Computed values

Compound; Space group; Case; Method; Result
hexagonal Pd-Cd-Zn compound Pd2CdZn6; P-62m, no. 189; -; r2SCAN; density of electronic states g(E) within roughly 0.2 eV on either side of the Fermi level 0.280 states/eV per atom
tetragonal Ti2Ta2GeSi; P4mm, no. 99; -; HSE06; volume per atom 15.8 A^3/atom
orthorhombic strontium nitride SrN6; Fddd, no. 70; under an applied pressure of 2.5 GPa; PET-MAD-S 1.6 (machine-learned potential); volume per atom 14.1 A^3/atom
monoclinic Y4Te3SeS3; C2, no. 5; -; LDA; electron band mass 0.30 m0